Calculated properties

Task: estimate the DFT-r2SCAN result for tetragonal CuF (No. 139).
Answer: magnetic moment per atom 0.00 μ_B/atom

Q: What does DFT-r2SCAN give for triclinic BiSnCl5 (No. 2)?
A: The magnetic moment per atom is 0.00 μ_B/atom.

Q: What does r²SCAN+rVV10 give for orthorhombic InSbO3 (No. 62)?
A: The magnetic moment per atom is 0.00 μ_B/atom.

Q: What does DFT-r2SCAN give for cubic Fe5Co3 (No. 229)?
A: The magnetic moment per atom is 2.38 μ_B/atom.

Q: What does DFT-r2SCAN give for orthorhombic K2CuFe2(SH)S3 (No. 39)?
A: The magnetic moment per atom is 0.00 μ_B/atom.

Task: estimate the r²SCAN+U result for monoclinic BaZnFeF7 (No. 14) (remark: the magnetic order is undecided).
Answer: magnetic moment per atom 0.00 μ_B/atom

Q: What does DFT-r2SCAN give for hexagonal NaSnN (No. 186)?
A: The magnetic moment per atom is 0.00 μ_B/atom.

Q: What does DFT-r2SCAN give for Sr2MgMn2As2O2 (I4/mmm)?
A: The magnetic moment per atom is 0.00 μ_B/atom.

Q: What does DFT-r2SCAN give for orthorhombic NaFeO3 (No. 63) (remark: the magnetic order is undecided)?
A: The magnetic moment per atom is 0.00 μ_B/atom.

Task: estimate the DFT-r2SCAN result for monoclinic La3Si3Sb (No. 10).
Answer: magnetic moment per atom 0.00 μ_B/atom

Task: estimate the DFT-r2SCAN result for hexagonal InGa2Ge3 (No. 191).
Answer: magnetic moment per atom 0.00 μ_B/atom

Task: estimate the r²SCANh result for rhombohedral Ca2Ge3O8 (No. 166).
Answer: magnetic moment per atom 0.00 μ_B/atom

Task: estimate the DFT-r2SCAN result for Sc2ZrO (Cmmm).
Answer: magnetic moment per atom 0.00 μ_B/atom

Q: What does r²SCAN+rVV10 give for monoclinic Ga5BiP4 (No. 4)?
A: The magnetic moment per atom is 0.00 μ_B/atom.

Task: estimate the r²SCAN+U result for orthorhombic Mn(BF4)2 (No. 62) (remark: the magnetic order is undecided).
Answer: magnetic moment per atom 0.00 μ_B/atom

Q: What does DFT-r2SCAN give for hexagonal Ca3Co13C2 (No. 191) (remark: the magnetic order is undecided)?
A: The magnetic moment per atom is 1.05 μ_B/atom.

Q: What does r²SCAN+rVV10 give for Pd2SnRuTe6 (P2/m)?
A: The magnetic moment per atom is 0.00 μ_B/atom.

Task: estimate the DFT-r2SCAN result for tetragonal ZrB8 (No. 139) (remark: the magnetic order is undecided).
Answer: magnetic moment per atom 0.02 μ_B/atom

Task: estimate the DFT-r2SCAN result for Ca3Se4 (P-3m1).
Answer: magnetic moment per atom 0.00 μ_B/atom

Task: estimate the r²SCAN+rVV10 result for AuRuF7 (P21).
Answer: magnetic moment per atom 0.00 μ_B/atom

Task: estimate the DFT-r2SCAN result for monoclinic TiMo3B8 (No. 11).
Answer: magnetic moment per atom 0.00 μ_B/atom

Task: estimate the DFT-r2SCAN result for trigonal Na4WSe4S (No. 143).
Answer: magnetic moment per atom 0.00 μ_B/atom

Task: estimate the DFT-r2SCAN result for monoclinic W2Ga2Al2Si (No. 12).
Answer: magnetic moment per atom 0.00 μ_B/atom

Task: estimate the DFT-r2SCAN result for tetragonal ErMn2Si2 (No. 139) (remark: 4f moments left out).
Answer: magnetic moment per atom 0.00 μ_B/atom

Task: estimate the DFT-r2SCAN result for orthorhombic YFeC2 (No. 38).
Answer: magnetic moment per atom 0.00 μ_B/atom

Q: What does r²SCAN+rVV10 give for orthorhombic CdTe (No. 58)?
A: The magnetic moment per atom is 0.00 μ_B/atom.

Q: What does DFT-HSE06 give for trigonal Ba3LuSnTaO9 (No. 156)?
A: The magnetic moment per atom is 0.00 μ_B/atom.

Q: What does DFT-r2SCAN give for hexagonal HfN (No. 194)?
A: The magnetic moment per atom is 0.00 μ_B/atom.

Q: What does r²SCAN+rVV10 give for rhombohedral Rb3TlAt4 (No. 166)?
A: The magnetic moment per atom is 0.00 μ_B/atom.

Task: estimate the DFT-r2SCAN result for orthorhombic ScIn5Al6O18 (No. 26).
Answer: magnetic moment per atom 0.00 μ_B/atom

Task: estimate the DFT-r2SCAN result for orthorhombic YCr (No. 57).
Answer: magnetic moment per atom 0.33 μ_B/atom

Task: estimate the DFT-r2SCAN result for hexagonal Ca2SnPF3 (No. 186).
Answer: magnetic moment per atom 0.00 μ_B/atom